DFT results

Calculations on Sn₃N₄ (space group P6₃) with PBE+D3 (remark: doubtful: it includes the strain energy of another functional's geometry) yield a ΔE (vs. P31c phase) of -5.58 meV/atom.

With GGA-PBEsol, we obtain for β-Si₃N₄ a ΔE (vs. P31c phase) of -0.58 meV/atom.